According to r²SCAN with semicore states, an O atom (bonded to 2 In and 2 Zn at 1.99 to 2.40 Å) in amorphous InGaZnO$_{4}$ with a low mass density of 4.75 g cm⁻³ (sample 5, generated by quenching, no defect introduced) (remark: such values missed their lab check; a learned potential made the glass) has a NQCC C_Q for ¹⁷O of 2.81 MHz.
According to r²SCAN, a Zn atom (bonded to 4 O; 3.71 Å from the defect) at an O vacancy holding one H (charge -1; as H on metal; the missing O was bonded to 1 In, 1 Ga and 2 Zn; nearest metals Zn at 2.0 Å, Ga at 2.0 Å, In at 2.1 Å, Zn at 2.3 Å and Zn at 3.4 Å) in non-crystalline In–Ga–Zn oxide with [In]:[Ga]:[Zn] = 1:1:2 (remark: not checked against measurements; a learned potential made the glass; it may ionize in a larger cell; metals trap two of the electrons, and in HSE06 such forms are almost never as stable as charge +1; without the cell's charged background, about 0.2 eV higher per unit of positive charge; with the core hole its sign may differ) has an initial-state Zn 1s core-level shift (CLS) from the mean Zn binding energy in the defect-free film of 0.27 eV and an initial-state zinc 1s core-electron binding energy minus that of the same atom without the defect of 0.15 eV.
According to optB88-vdW//rev-vdW-DF2, the reaction IrF* → Ir* + F* on Ir(211) precovered with 7.3 CO per nm² (supercell area of 1.09 nm²) (remark: this method puts whole depositions too far uphill; the layer rearranges into a higher form than its reference, and a lower one may exist; the layer rearranges into a lower form than its reference; the layer has a lower arrangement that the search missed) has a reaction energy for separately adsorbed reactants and products of 0.60 eV.
According to r²SCAN, an O atom (bonded to 3 In and 1 Zn; 2.65 Å from the defect) at interstitial H (charge +1; as a hydroxyl; nearest metals Zn at 2.3 Å, In at 2.6 Å, In at 2.7 Å, In at 2.9 Å and In at 2.9 Å) in non-crystalline In–Ga–Zn oxide with [In]:[Ga]:[Zn] = 2:1:1 (remark: such values missed their lab check; a learned potential made the glass) has a NQCC C_Q for ¹⁷O of -1.98 MHz and a quadrupolar asymmetry parameter η$_{Q}$ of 0.31.
According to GGA-PBEsol, the band of the antisymmetric deformation of CH3 bonded to Ru and Si (mixed with the antisymmetric deformation of CH3 bonded to Si; the higher in wavenumber of 2 such; 2 modes per cell) at the reacting site before the step Cl* + SiMe3* → SiMe3Cl (earlier: SiMe3Cl dissociates at its bond to Cl) on bare Ru(0001) surface (1.0 nm² surface cell) (remark: such values missed their lab check in r2SCAN+rVV10) has a harmonic vibrational frequency (intensity-weighted average) of 1365 cm-1.
According to r²SCAN, a Zn atom (bonded to 4 O; 3.02 Å from the defect) at interstitial H (charge -1; as a hydroxyl; nearest metals Zn at 2.5 Å, Zn at 2.6 Å, Zn at 2.7 Å, In at 2.8 Å and Zn at 3.0 Å) in a-In-Zn-O (cation ratio In:Zn = 1:1) (remark: such values missed their lab check; a learned potential made the glass; it may ionize in a larger cell; metals trap two of the electrons, and in HSE06 such forms are almost never as stable as charge +1; includes a lasting rearrangement of the glass) has a C_Q (e²qQ/h) of ⁶⁷Zn of 33.0 MHz and a quadrupolar asymmetry parameter η$_{Q}$ of 0.65.
At the HSE06 at r²SCAN's lattice level, a pair made of oxygen-site carbon and hydrogen at an interstitial site in ordered Hf$_{0.5}$Zr$_{0.5}$O$_{2}$ (Pc) (polar orthorhombic phase, alternating Hf and Zr (001) planes, +1 charge state, 3-fold coordinated O site, C1 symmetry) (remark: the structure may be metastable in r2SCAN) shows a H-C bond distance at the defect site of 1.091 Å.
According to r²SCAN + Landauer transport, the CsCl-type RuAl(110) / about 10 Å of melt-quenched Ta3SiN2 / CsCl-type RuAl(110) junction (minimum-energy sample out of 3 small ones, bottom layer first, close-packed directions ∥) (remark: this method missed its lab check on sharp joins of pure metals; a learned potential made the glass; it has moments that may be an artifact) has an area-normalized resistance of 4.16 fΩ m², an average electron reflection coefficient of 85.0 % and a Landauer conductance divided by cross-sectional area of 0.2041 ×10¹⁵ S/m².
According to CCSD(T)//ωB97X-D3(BJ), the gas-phase reaction e + Mg(NH$_{2}$)$_{2}$ → NH$_{2}$⁺ + Mg(NH$_{2}$) + 2e (remark: not checked against measurements) has a thermodynamic energy threshold E$_{thr}$ at 0 K of 14.76 eV.
According to HSE, a-Ga$_{2}$O$_{3}$:H_i (180-atom cell, configuration 8, Fermi energy at the conduction band edge, ½H$_{2}$ reference) (remark: a learned potential made the glass; not checked against measurements; includes a lasting rearrangement of the glass) has a formation energy at the energetically preferred site for a hydroxyl beside a pair of trapped electrons, net charge -1 of 0.34 eV.
At the DD-PBE0 on HSE06 geometries level, hafnium-site niobium in monoclinic hafnium oxide (charge -1, spin 1, about C1 symmetry, nucleus: Nb with 7 O at 2.11 to 2.28 Å, part of the defect and with the most spin) shows a N↑ − N↓ in the atom's Voronoi cell of 1.478 electrons.
At the LDA on r²SCAN+rVV10 geometries level, an isolated slab with 5 metal-atom layers built from bulk P21/c ZrO$_{2}$ in the ($\bar{1}$11) orientation (adsorbate density 5 H$_{2}$O/44 Å² on each face) (remark: not checked against measurements; some molecules are loosely bound and turn easily; sensitive to the arrangement of H) shows a magnitude of the vacuum-level offset between the two faces of 0.00 eV.
At the r²SCAN+rVV10 level, SrTiO$_{3}$ perovskite with 2 N on O sites and 1 oxygen vacancy per 8 f.u. (lowest in energy of the configurations tested, no applied stress, space group Pm) (remark: not checked against measurements) shows a mean distance between strontium and its coordinating neighbours of 2.748 Å, a minimum bond length around Sr of 2.558 Å, an effective number of nearest neighbors around Sr of 11.2, a maximum Sr displacement from the ideal position of 0.10 Å, a mean distance between titanium and its coordinating neighbours of 1.942 Å and a minimum bond length around Ti of 1.779 Å.
At the ωB97M-V//ωB97X-D3(BJ) level, the gas-phase dissociative ionization e⁻ + Mo(EtCp)(NO) → Mo(EtCp) + NO⁺ + 2 e⁻ (remark: not checked against measurements; a ground state's spin is unsure) shows a thermodynamic energy threshold E$_{thr}$ at 0 K of 12.60 eV.
At the HSE level, a pair made of silicon-site carbon and hydrogen at an interstitial site in beta-silicon nitride (P6$_{3}$/m) (overall spin moment 1 μB when the defect charge is 0, 0 μB when it is -1, metastable arrangement when it is 0) (remark: it has rearranged away from the named sites; one charge is never the lowest (negative U); such energies were too low in their lab check) shows a classical (Franck-Condon) emission energy for radiative electron capture at charge 0 of 3.06 eV, a vertical absorption energy for exciting an electron from the defect at charge -1 to the conduction band of 4.89 eV, a vertical emission energy for radiative hole capture at charge state -1 of 0.88 eV and a vertical optical ionization energy, hole to the valence band, initial charge state 0 of 2.71 eV.
At the PBEsol (partly with r²SCAN force constants) + T-matrix and Boltzmann transport level, boron-site iron in cubic boron arsenide (F$\bar{4}$3m) (1 × 10²⁰ cm⁻³ neutral defects, each with 1 unpaired spin) (remark: the same calculation in r2SCAN missed its lab check; leaves out scattering by the defect's spin or reorientation; rough, as its spin state depends on the k-points) shows a κ$_{L}$ (300 K, boundary MFP 20 nm) of 16.5 W m⁻¹ K⁻¹, a κ$_{L}$ (300 K, boundary MFP 100 nm) of 38.1 W m⁻¹ K⁻¹ and a κ$_{L}$ (300 K, boundary MFP 1000 nm) of 59.7 W m⁻¹ K⁻¹.
At the r²SCAN on HSE06 geometries level, hydrogen at an interstitial site in magnesium oxide (charge 0, spin 1/2, about Td symmetry, nucleus: Mg with 1 H at 1.87 Å and 6 O at 2.08 to 2.19 Å, 1.87 Å from the atom with the most spin, mean of 4 alike) (remark: this charge is never the stable one) shows a C$_{Q}$(²⁵Mg) of -1.53 MHz and a N↑ − N↓ in the atom's Voronoi cell of -0.001 electrons.
According to binary-encounter-Bethe (BEB) theory on Hartree-Fock orbitals with an ωB97M-V threshold, gaseous i-C3F7CN (name: heptafluoroisobutyronitrile) (remark: not checked against measurements) has a k$_{iz}$ (Maxwellian, T$_{e}$ = 2 eV) of 2.3e-17 m³/s, a k$_{iz}$ (Maxwellian, T$_{e}$ = 3 eV) of 3.8e-16 m³/s, a k$_{iz}$ (Maxwellian, T$_{e}$ = 5 eV) of 4.6e-15 m³/s and a k$_{iz}$ (Maxwellian, T$_{e}$ = 10 eV) of 4.2e-14 m³/s.
According to GGA-PBEsol, perovskite SrTiO$_{3}$:Hf (1 Hf_Ti per 4 f.u.) (epitaxial (001) film, +1% in-plane biaxial strain, P1 symmetry, axes a$_{pc}$ ≤ b$_{pc}$) (remark: not checked against measurements; for one orientation of the dopants; the cell is polar, so this may be a frozen ferroelectric's response; omits the quantum motion that keeps real SrTiO3 non-polar; includes local shifts around the defects) has an ionic dipole moment per unit volume from formal charges of 18.8 μC/cm².
According to HSE, a pair made of tin on a lattice site and interstitial silicon in silicon (charge +1, spin 1/2, about Cs symmetry, nucleus: Si with 4 Si at 2.38 to 2.39 Å, 2.77 Å from the atom with the most spin) (remark: this charge is never the stable one) has a N↑ − N↓ in the atom's Voronoi cell of 0.016 electrons, a spin-up minus spin-down s occupation in the atom's PAW sphere of 0.011 electrons, a site-projected net spin of p character (PAW sphere) of -0.001 electrons and a d-projected spin magnetization within the atom's PAW sphere of 0.002 electrons.
At the HSE06 on r²SCAN+rVV10 geometries level, Ga in place of Al at the 180° domain wall on (11-20) in wurtzite AlN (the armchair inversion boundary, charge 0, one defect per 107 Å² of wall, wall moving held flat) (remark: not checked against measurements) shows a migration barrier for the domain-wall step through the defect, easier direction of 2.024 eV, an energy barrier for the domain wall to step through the defect in the harder direction of 2.024 eV, a largest overall uphill energy for the domain wall to get past the defect, easier of the two directions of 2.130 eV, a largest overall uphill energy for the domain wall to get past the defect, harder of the two directions of 2.130 eV and a total barrier to moving the same area of domain wall with no defect present of 2.017 eV.
At the ωB97X-D3(BJ) level, gaseous SiH2FI⁻ (doublet, anion of: fluoroiodosilane) shows a zero point energy (ZPE) of 0.503 eV, a minimum harmonic frequency ω$_{min}$ of 141 cm-1 and a largest harmonic wavenumber of 2152 cm-1.
According to rev-vdW-DF2, a parallel bilayer of MoS2 sliding from AbA BcB to AbA CaC stacking (at -4% biaxial strain, sites lettered from the bottom, anions in capitals) (remark: not checked against measurements) has a fixed lattice constant (a = (1 + ε)a$_{monolayer}$ at the applied strain ε) of 3.037 Å, a change in the electrostatic potential step (top vacuum minus bottom vacuum) of 93.8 mV, a switchable P_2D (half the absolute change in vertical dipole per area) of 0.415 pC/m, a 2D stiffness coefficient C11 of a single layer of 184.8 N/m and a 2D stiffness coefficient C12 of a single layer of 40.1 N/m.
At the PBEsol ΔSCF on r²SCAN+rVV10 geometries level, a C atom (in C3H5O2; bonded to 2 H and 2 C) of reacted EtCOOH (split into C3H5O2 (on Al) and H (on O)) on clean (0001)-oriented α-Al$_{2}$O$_{3}$ surface (surface coverage 0.73 nm⁻²) (remark: other products may be lower) shows a C 1s core-level binding energy (CLBE, from the surface's pre-adsorption vacuum level, aligned to one measured peak) of 290.60 eV.
According to r²SCAN, aluminum-site carbon in aluminum arsenide (charge state q = 0, spin S = 1/2) has an on-site IFC of C (isotropic) of 8.0 eV/Å².
According to r²SCAN, interstitial H at the coherent twin boundary on (112) in W (Im-3m) has a net atomic charge of H from Bader analysis, lowest-energy site in the fault of -0.49 e, a nearest-neighbour distance of H at the lowest-energy site in the fault of 1.958 Å, a Q$_{Bader}$(H), far from the fault of -0.59 e, a d$_{NN}$(H) far from the fault of 1.834 Å and a ΔV$_{rel}$ at a site remote from the fault plane of 2.7 Å3.
According to PBEsol ΔSCF on r²SCAN+rVV10 geometries, an N atom (in NH2; bonded to 2 H, and to 2 Mo of the surface) of the adsorbed product of the step NH3 → NH2* + H* (NH3 dissociates at a bond to H) on Mo(110), with half a layer of O in threefold hollows (2×1) (coverage 0.89 per nm²) (remark: the product may have lower forms) has a N 1s core-level binding energy relative to E$_{F}$ (calibrated against one experimental peak) of 398.14 eV.
According to ωB97M-V/C-PCM//B3LYP-D4, the aqueous cleavage of the Si-O bond of Si((CH2)3NH2)(OH)2-OSiH3 (a cluster model of a low-k film or a silane's monolayer) by OH⁻ (3 added explicit waters, c(etchant) = 1 mol/L, along the associative path) (remark: this method missed its lab check) has a G(reactant complex) − G(separated reactants) at 25 °C of -7.3 kJ mol⁻¹, a first transition-state free energy referenced to the reactants at infinite separation (silicon–oxygen bond formation, 25 °C) of 49.3 kJ mol⁻¹, a G$_{rel}$ of the intermediate (adduct, 25 °C, separated reactants as reference) of 27.8 kJ mol⁻¹, a Gibbs free energy of TS2 (Si–O bond cleavage) relative to the separated reactants at 25 °C of 45.4 kJ mol⁻¹ and a relative Gibbs energy of the post-reaction complex (25 °C, separated reactants as zero) of -6.4 kJ mol⁻¹.
According to CCSD(T)//PBE0-D3(BJ), the gas-phase reaction SiMe3(NHEt) → SiHMe3 + HN=CHMe (remark: not checked against measurements) has a one-step enthalpic barrier at 298 K of 330.0 kJ mol⁻¹.
At the PBE0-D3(BJ)//ωB97X-D3(BJ) level, dissociative electron attachment to gas-phase InH$_{3}$(CO) producing InH$_{3}$⁻ and CO (remark: not checked against measurements) shows a thermodynamic energy threshold E$_{thr}$ at 0 K of -0.33 eV.
According to GGA-PBEsol, rutile-phase TiO$_{2}$ containing 1 Ga in place of Ti and 1 Cl in place of O per 8 formula units (most stable arrangement identified, unstressed, Cm (No. 8), ideal rutile frame with a ≤ b, mechanically clamped monodomain at 0 K) (remark: the same calculation in r2SCAN+rVV10 missed its lab check; the cell is polar, so this may be a frozen ferroelectric's response; undoped rutile TiO2 comes out much too soft) has a dielectric constant along b between fields of ±1 MV/cm of 71.9, an induced polarisation along the b axis at 1 MV/cm, in the stiffer sense of 5.99 μC/cm², a charged energy density for a b-axis field of 1 MV/cm with the dielectrically stiffer polarity of 2.72 J/cm³, a b-axis polarisation at 1 MV/cm relative to zero field (softer sense) of 6.56 μC/cm² and a volumetric capacitive energy density at 1 MV cm⁻¹ along b, for the field sign giving the larger induced polarization of 3.02 J/cm³.
At the transition-state theory on rev-vdW-DF2//r²SCAN+rVV10 (no better than guessing on published processes) level, the initial uptake of bis(ethylcyclopentadienyl)ruthenium after the inhibitor bis(dimethylamino)dimethylsilane (100 Pa; a layer with a one-molecule gap in each cell wherever it stays, which leaves SiOCH with none) on clean Cu(111) vs. SiOCH modelled as methylated a-SiO$_{2}$ with 2.8 Si-CH$_{3}$/nm² and 1.4 OH/nm² (precursor partial pressure 10 Pa) (remark: this method missed its lab check on sticking probabilities; first steps on ideal surfaces, not a film's selectivity; one patch of a glass that a learned potential made; the limits are for a further step that takes 1 s or no time; the slab may have a lower form; this approach missed its lab check on selectivity; uptake on Cu(111) may be too high; uptake on SiOCH may be too high) shows a lower estimate of log10 of the relative uptake rate, Cu(111) vs. SiOCH, at T = 150 °C of 12.1, a lower estimate of log10 of the relative uptake rate, Cu(111) vs. SiOCH, at T = 250 °C of 11.2, a lower estimate of log10 of the relative uptake rate, Cu(111) vs. SiOCH, at T = 350 °C of 8.9, an upper bound for the uptake rate on Cu(111) relative to that on SiOCH, as log10, at 150 °C of 17.2, an upper bound for the uptake rate on Cu(111) relative to that on SiOCH, as log10, at 250 °C of 13.0 and an upper bound for the uptake rate on Cu(111) relative to that on SiOCH, as log10, at 350 °C of 10.4.